According to RPBE, V2AlC (vanadium aluminum carbide) (P6_3/mmc) (MAX phase, relaxed shear along [-12-10] on (10-10)) has a true shear stress (at 21% shear strain) of 21.4 GPa, a true shear stress (at 24.5% shear strain) of 22.6 GPa, a true shear stress (at 28% shear strain) of 22.2 GPa and a true shear stress (at 31.5% shear strain) of 17.3 GPa. At the DFT (r2SCAN) level, Ru (P63/mmc) (in shear on (11-20) along [0001], other stresses relaxed) shows a true shear stress (at 1.4% shear strain) of 2.78 GPa, a true shear stress (at 3.5% shear strain) of 6.87 GPa, a true shear stress (at 7% shear strain) of 13.2 GPa and a true shear stress (at 10.5% shear strain) of 17.8 GPa.